When a monoclinic BaMg₃GeN₄(010) slab (Cm) is calculated with r²SCAN, the ionization potential (IP) is 3.72 eV. We ran r²SCAN on CaSc4Si3O13 (P63) and found that its E_form is -3.44 eV per atom. When orthorhombic BaZn₂O₃ (Cmc2₁) is calculated with HSE06, the calculated minimum direct band gap is 3.55 eV. We ran r²SCAN on orthorhombic RbCuMnS₂ (Cmme) and found that its bulk modulus B is 38 GPa. We ran r2SCAN+rVV10 on a CaB₂O₄-I(001) slab and found that its ionization potential (IP) is 6.48 eV. We ran HSEsol on tetragonal AgMg₂AlTe₄ (I-42m) (remark: without LO-TO splitting) and found that its highest-frequency Γ mode without LO–TO splitting is 316 cm-1. We ran DD-r2SCANH on brownmillerite-type Ca₂Al₂O₅ and found that its calculated band-gap energy is 6.95 eV. We ran r²SCAN on orthorhombic Na₄AgF₅ (Immm) and found that its E_form is -2.58 eV per atom. We ran r²SCAN on orthorhombic Gd₂InSbO₇ (Imma) and found that its bulk modulus B is 176 GPa. We ran HSE06 on monoclinic CaGa₂S₄ (P2₁/c) and found that its calculated minimum direct band gap is 4.03 eV, its D_calc is 3.17 g/cc and its E_compound − E_competing phases is 27 meV per atom. In experiments on CaGa2S4 (orthorhombic, Fddd), the band gap is 4.2 eV. When Y2AuGa3 (P3m1) is calculated with PBEsol, the magnetic moment is 0.00 μB/atom. We ran HSE06 on orthorhombic Sc₂SiTe (Cmcm) and found that its calculated band-gap energy is 0.00 eV.